First-principles data

| formula | case | functional | remark | O 1s binding energy shift without final-state effects, relative to the O average in the defect-free film [eV] | initial-state oxygen 1s core-electron binding energy minus that of the same atom without the defect [eV] |
|---|---|---|---|---|---|
| amorphous 2:3:1 indium-gallium-zinc oxide | O atom (bonded to 2 In and 2 Ga; 1.92 Å from the defect) at an O vacancy with one H 6.0 Å away (charge -1; as H on metal; the missing O was bonded to 1 In and 2 Ga; the metals nearest to the vacant site are In at 2.0 Å, Zn at 2.3 Å, Ga at 2.5 Å, Ga at 3.0 Å and In at 3.1 Å) | DFT (r2SCAN) | not checked against measurements; a learned potential made the glass; it may ionize in a larger cell; metals trap two of the electrons, and in HSE06 such forms are almost never as stable as charge +1; without the cell's charged background, about 0.2 eV higher per unit of positive charge; with the core hole its sign may differ | -0.21 | -0.47 |